First-principles data

Al2Se3SrTe [#39] by DFT-r2SCAN => one-third of the trace of the high-frequency dielectric tensor 5.226, polarization-averaged long-wavelength refractive index 2.286
GeSi6Sn [#111] by DFT-PBEsol => calculated energy gap 0.00 eV
SbY [#194] by DFT-PBEsol (remark: without LO-TO splitting) => highest optical phonon frequency at Γ 203 cm⁻¹
CsH2I4K [#97] by DFT (LDA) => electron effective mass 0.31 m_0
SrAgAl6 [P4/mmm] by DFT-PBEsol => density of states N(E) averaged over approximately EF ± 0.2 eV 0.273 states/eV per atom, arithmetic mean of the Voigt and Reuss shear moduli 34.27 GPa, Young's modulus (Voigt–Reuss–Hill average) 87.86 GPa, elastic modulus C11 111.4 GPa, elastic modulus C12 22.52 GPa, elastic modulus C13 59.16 GPa
Ir6Al2B [Fm-3m] by HSEsol+SOC => calculated energy gap 0.00 eV
Al4Ge3O14Si [#166] by MACE-MPA-0 (machine-learned potential) => V/N 9.2 A^3/atom
Ni2AuZn [C2/m] by HISS => magnetization M 0.44 μB/atom
Heusler Co2MnGa [Fm-3m], +1.6% uniaxial strain along [110] by HSE12 (remark: doubtful) => min. optical phonon freq. at Γ (imag. as negative) 165.4 cm⁻¹
C2HfSi [#186] by PET-OMAD-S+D3(BJ) (machine-learned potential) => min. optical phonon freq. at Γ (imag. as negative) 48.03 cm⁻¹
Al2InSb3 [#119] by DFT-r2SCAN (remark: without LO-TO splitting) => highest optical phonon frequency at Γ 329 cm⁻¹
AgCuPbSSe3Sr [#1] by MACE-MPA-0 (machine-learned potential) => V/N 25.7 A^3/atom
Co2NbTa3 [#42] by DFT-PBEsol => bulk modulus B0 234 GPa
As3La4PZn4 [#44] by PET-OMat-S (machine-learned potential) => V/N 22.4 A^3/atom
XeF2 [I4/mmm], at 2 GPa by rVV10 (remark: without LO-TO splitting) => highest optical phonon frequency at Γ 457 cm⁻¹
GaNiSrZn [#160], lattice parameters set to SrAgZnGa values by BEEF-vdW => min. optical phonon freq. at Γ (imag. as negative) 60.22 cm⁻¹